{"formula": "amorphous In-Ga-Zn oxide (In:Ga:Zn = 1:2:1)", "case": "Ga atom (with a share of the trapped electrons; neighbours O at 1.90, 1.90 and 1.95 Å; nearest metal In at 2.60 Å; 2.38 Å from the defect) at interstitial H (charge -1; as a hydroxyl; nearest metals Ga at 2.4 Å, In at 2.5 Å, Ga at 2.8 Å, Ga at 2.9 Å and In at 3.0 Å)", "xc": "r2SCAN meta-GGA", "remark": "such values missed their lab check; a learned potential made the glass; it may ionize in a larger cell; metals trap two of the electrons, and in HSE06 such forms are almost never as stable as charge +1; includes a lasting rearrangement of the glass", "C_Q (e²qQ/h) of ⁷¹Ga [MHz]": -18.0, "quadrupole asymmetry parameter η": 0.70}